Calculated properties

## thermally driven ALD of TiSi2 on the silicon-terminated (021) plane of its C49 polymorph (cell edges b > c > a), dosing TiF4 and then SiH3N(CH3)2, doses: 10 Pa for 2 s then 100 Pa for 10 s, with 5 s purges
a mean-field microkinetic model on r2SCAN+rVV10//rev-vdW-DF2 (worse than guessing on published processes) results
remark: this model missed its lab check; some by-products' volatility is assumed; no growth of TiSi2, with solid SiC favoured; that may be false, as this functional puts deposition too far uphill
net number of Si atoms deposited per unit area per cycle at 100 °C: 0.00 atoms/nm²
net number of Ti atoms deposited per unit area per cycle at 100 °C: 0.00 atoms/nm²

## thermal ALD of ZrSi2 on Si-terminated ZrSi2(021) (axes c < a < b) from ZrCp2Cl2, then SiH2Cl2, doses: 10 Pa for 2 s then 100 Pa for 10 s, with 5 s purges
a mean-field microkinetic model on r2SCAN+rVV10//rev-vdW-DF2 (worse than guessing on published processes) results
remark: this model missed its lab check; the model has no sink for the precursor's carbon, so any that stays limits growth; some by-products' volatility is assumed; no growth of ZrSi2, with solid SiC favoured; that may be false, as this functional puts deposition too far uphill
net number of Si atoms deposited per unit area per cycle at 400 °C: 0.00 atoms/nm²
net number of Zr atoms deposited per unit area per cycle at 400 °C: 0.00 atoms/nm²